We ran r2SCAN+D3(BJ) on chalcopyrite ZnGeP2 [I-42d] and found that its ε$_s$ is 12.0. Experiment gives ZnGeP2 (I-42d) a static permittivity of 11.48 (chalcopyrite).

When wolframite-type MgWO$_4$ ([100]–[010] shear strain: +3.38%) is calculated with r2SCAN, the ε$_s$ is 13.3. When unstrained MgWO4 (P2/c) is measured, the static permittivity is 18 (298 K, eps22 component, 5-500 kHz).